Bi3Cs4SbN4 (Cm) / DFT (r2SCAN) / density 4.901 g/cm³ / mean distance to the nearest neighbour 2.511 Å / lattice constant a 18.43 Å / lattice constant b 5.390 Å / lattice constant c 9.350 Å / β of the conventional cell 102.9 °
Pt5AlP (P4/mmm) / DFT (r2SCAN) / density 16.40 g/cm³ / mean distance to the nearest neighbour 2.532 Å / lattice constant a 3.915 Å / lattice constant c 6.828 Å / mean distance from the Al site to its 12 nearest neighbours 2.770 Å [observed: a = 3.896, c = 6.818 Å (tetragonal)]